Calculated properties

According to RPBE ΔSCF on r2SCAN+rVV10 geometries, a C atom (bonded to H and 2 C; one of 5 alike) of intact adsorbed aniline on half-monolayer (2×1) phase of O in triply coordinated sites on Mo(110) (coverage 0.89 per nm²) (remark: not checked against measurements) has a core-level C 1s binding-energy shift (relative to C bonded to H and 2 C in gaseous aniline, 1.39 and 1.39 Å from its heavy neighbours, after adding the adsorbate-free surface's work function) of -0.67 eV. According to ωB97X-D3(BJ), gaseous C2H5 (name: ethyl radical) has a Hirshfeld charge on the CH2 group of -0.02 e, a Hirshfeld charge on the CH3 group of 0.02 e, a Hirshfeld spin population on the CH2 group of 0.85 and a Hirshfeld spin population on the CH3 group of 0.15. At the PBEsol level, barium-doped tetragonal ZrO2 (space group P42/nmc) with Ba on 6.25% of its cation sites and compensating vacancies on 3.12% of its O sites (clamped to the polar phase's (111) plane at -2% biaxial strain, in its own lowest orientation, one quasi-random Zr30Ba2O62 cell) (remark: not checked against measurements; the tetragonal cell is distorted, and is tetragonal only on average) shows a shortest edge of the pseudocubic cell of 5.095 Å, a middle edge of the pseudocubic cell of 5.137 Å and a longest edge of the pseudocubic cell of 5.191 Å. At the r2SCAN on HSE06 geometries level, the carbon-magnesium pair (C_Si–Mg_Si) in α-quartz SiO2 (charge -1, spin 1/2, about C1 symmetry, nucleus: Mg with 4 O at 1.87 to 2.00 Å, part of the defect, 3.67 Å from the atom with the most spin) shows a quadrupole coupling eQVzz/h of ²⁵Mg of 12.6 MHz and a net spin on the atom (in its Voronoi cell) of 0.000 electrons. According to harmonic transition-state theory on rev-vdW-DF2, the dissociation of Al(acac)Cl2* into AlCl2* and acac* on Al/Sc-terminated Al3Sc(111) (acac: acetylacetonate) (remark: this method missed its lab check on barriers) has a log10 of the forward rate constant in s⁻¹ (200 °C) of 6.7, a log10 of the forward rate constant in s⁻¹ (300 °C) of 8.0, a log10 of the forward rate constant in s⁻¹ (400 °C) of 8.9, a log10 of the backward rate constant in s⁻¹ (300 °C, per site at unit coverages) of 9.8 and a log10 of the reaction probability per collision from the gas (300 °C) of 0.0. According to LAK + defect scattering theory, silicon-site aluminum in Rh1 Si1 (space group Pnma) (remark: not checked against measurements; only the initial slope, as a whole at.% may add far less) has a residual resistivity in the dilute limit (averaged over directions) of 24.9 μΩ cm per at.%. According to ωB97X-D3(BJ), gaseous N2H4⁺ (doublet, cation of: hydrazine) has a zero-point energy of 1.411 eV, a lowest harmonic wavenumber of 49 cm-1 and a highest harmonic wavenumber of 3684 cm-1. According to PBEsol + transition-state theory with r2SCAN vibrations, an aluminum monovacancy in Al3 Ni1 (space group Pnma) (remark: the same calculation in r2SCAN missed its lab check on diffusion in compounds) has a log10 of the defect's own diffusion coefficient in cm²/s at 300 °C (along b) of -7.0.